Simulation summary

tetragonal GdAg2In (P4/mmm), P4/mmm site ordering, fraction of unlike pairs = 67%
functional: DFT (r2SCAN)
remark: doubtful: it includes the strain energy of another functional's geometry
formation energy: -0.20 eV/atom

In2Al2PSb3 (R3m)
functional: PET-OMAD-S (machine-learned potential)
formation energy: -0.11 eV/atom

rhombohedral RuInF6 (R-3m)
functional: DFT (r2SCAN)
remark: not the ground state; doubtful: the gap is so narrow that the bands may be inverted
hole mass (harmonic mean over directions): 0.281 m_e

rhombohedral In3Te4 (R-3m), uniaxially strained by -1.5% along [0001]
functional: rVV10
computed band gap: 0.00 eV